Simulation summary

Compound & System & Theory & Co 3d share of the orbital emptied by vertical ionization [%] & C 2p share of the orbital emptied by vertical ionization [%] & Root-mean-square radius of the orbital emptied by vertical ionization [Å] \\
\hline
gaseous Co(MeCp)(C4H6) & name: (butadiene)(methylcyclopentadienyl)cobalt & ωB97M-V//ωB97X-D3(BJ) & 84 & 12 & 1.1 \\